compound  space group  observed  theory  result
RbBeCrS3  Cmcm  -  r2SCAN  effective electron mass in the c direction 0.35 m₀; electron effective mass along the a axis 5.3 m₀
Mg3Ta6O11  P-3m1  -  r2SCAN  electron mass m* in the basal (ab) plane 1.6 m₀; effective electron mass in the c direction 1.2 m₀
TlPtH$_{2}$Cl$_{8}$  C2/m, no. 12  -  r²SCAN+rVV10  effective electron mass in the c direction 3.8 m₀; electron mass parallel to the b-axis 30 m₀
K$_{2}$PbHgI$_{4}$  C2/m, no. 12  -  r²SCAN+rVV10  electron mass parallel to the b-axis 0.26 m₀; electron effective mass at 12° from [10$\bar{1}$] 2.5 m₀; electron effective mass at 12° from [101] 6.0 m₀
Cd$_{2}$SnO$_{4}$  Pbam, no. 55  Cd2SnO4 (phase not stated): electron mass = 0.39 m_e (film, 7e+20 carriers per cm³, 298 K, degenerate n-type, sputtered, from imaginary permittivity, optical Drude analysis)  r2SCAN  electron mass parallel to the b-axis 0.18 m₀; effective electron mass in the c direction 0.19 m₀; electron effective mass along the a axis 0.20 m₀
Tl$_{2}$MnSnCl$_{6}$  R$\bar{3}$, no. 148  -  r²SCAN+U+rVV10  electron mass m* in the basal (ab) plane 0.94 m₀; effective electron mass in the c direction 0.56 m₀
RbUOBr$_{4}$  C2/m, no. 12  -  r²SCAN+rVV10  electron effective mass at 14° from [101] 14 m₀; electron mass parallel to the b-axis 14 m₀; electron effective mass at 15° from [10$\bar{1}$] 31 m₀
Sr5Sn2P6  Pbam  -  r²SCAN+rVV10  effective electron mass in the c direction 0.15 m₀; electron mass parallel to the b-axis 0.35 m₀; electron effective mass along the a axis 0.44 m₀